Compound, System, Functional, Remark, E_vac − E_CBM [eV]
MoSe2, "sheet, on the lattice of MoS2", PBE, -, 3.8
GeSb2Se2Te2, "two-dimensional structure, -1% in-plane uniaxial strain perpendicular to the shortest lattice vector", HSE06@PBE, doubtful, 3.8
ZrNCl, "two-dimensional structure, +1.5% in-plane uniaxial strain perpendicular to the shortest lattice vector", r2SCAN, -, 4.8
Bi2S3, "sheet, on the lattice of Bi2Se3", PBE, -, 5.7
Sc2SeTe2, sheet, HSEsol, -, 4.9
Cr2IBr5, "sheet, -1% biaxial strain in its plane", r2SCAN+rVV10, doubtful, 4.6
Si3C5, sheet, rSCAN, doubtful, 4.2
SnPtS4, sheet, SCAN, -, 4.8
PbSe, sheet, PW91, -, 3.2
ZrTiSeS3O2, two-dimensional structure, HSE06, doubtful, 4.1
In3GaSe3S, "two-dimensional structure, biaxial in-plane strain ε = +2.4%", revPBE+D3(BJ), -, 4.4
PbO (lead oxide), two-dimensional structure, PBE, -, 2.0